Computed values

HSE06 ΔSCF on r2SCAN+rVV10 geometries predicts that a Si atom (in C4H13N2Si; bonded to H and 2 N, and to O of the surface) of the adsorbed product of the step O-H* + SiH(NMe2)3 → O-SiH(NMe2)2* + HNMe2 on chlorinated α-Al₂O₃ (0001), terminal Cl at 5.1 nm⁻², bridging OH at 5.1 nm⁻² (coverage 0.73 × 10¹⁴ cm⁻²) (remark: not checked against measurements; the product may have lower forms) has a core-level Si 2p3/2 binding-energy shift relative to Si bonded to H and 3 N in gaseous SiH(NMe2)3 of 2.57 eV.